DFT results

perovskite CaTiO3 with 1 Sr for Ca and 1 Hf for Ti in 8 formula units, one quasi-random cell, stress-free
functional: HSE06 on r2SCAN+rVV10 geometries
remark: not checked against measurements; the perovskite cell's tilts and polarity may come from its cation order
energy relative to 0.875 perovskite CaTiO3 + 0.125 perovskite SrHfO3: 54.3 meV per formula unit